Formula & Symmetry & Case & Functional & Remark & Result \\
\hline
Si2Te & - & neutral Si vacancy (next to 4 Si) in a sheet, 24-atom cell & WC & doubtful & work function 4.26 eV \\
monoclinic RuCu$_{2}$O$_{5}$ & C2/m & neutral O-site vacancy (4-fold site), supercell of 32 atoms & r2SCAN+D3(BJ) & - & density of states within about 0.4 eV of the Fermi level 0.589 states/eV per atom \\
monoclinic Ti$_{6}$FeCo & C2/m & - & DFT (r2SCAN) & - & volume 14.8 Å³ per atom \\
hexagonal Ti$_{4}$SnC$_{2}$P(11-20) surface & P-6m2 & 7.9 Å thick & hybrid DFT (HSE06) & doubtful: it includes the strain energy of another functional's geometry & surface energy 2.31 J/m² \\